## AlCo$_{2}$Gd$_{2}$ (space group Immm)
r²SCAN results
EFG tensor eigenvalue V$_{zz}$ for Gd: -12.4 ×10²¹ V/m²
quadrupole asymmetry parameter for gadolinium: 0.79
magnitude of the Gd quadrupole coupling constant: 380 MHz
frequency of the uppermost Gd NQR line: 209 MHz
EFG tensor eigenvalue V$_{zz}$ for Co: 0.94 ×10²¹ V/m²
quadrupole asymmetry parameter for cobalt: 0.90

## NiZrP$_{2}$ (space group P4/nmm)
r²SCAN results
volume-normalized absorption cross section of a small nanosphere in water (400–700 nm): 13 μm²/μm³
volume-normalized absorption cross section of a small nanosphere in water (700–1350 nm): 4.3 μm²/μm³

## PbNaB$_{5}$O$_{9}$ (space group P2$_{1}$/c)
HSE06 results
calculated lowest direct bandgap: 5.95 eV
calculated band gap with SOC: 5.52 eV
calculated minimum direct band gap with spin-orbit coupling: 5.55 eV

## Ba$_{2}$Si (space group Fm$\bar{3}$m)
r²SCAN results
bandgap pressure coefficient α$_{P}$: -36.3 meV/GPa
calculated volume deformation potential of the band gap a$_{V}$: 0.82 eV
calculated direct band gap deformation potential ∂E$_{g}$,dir/∂ln V: 0.82 eV
bulk modulus B: 22.5 GPa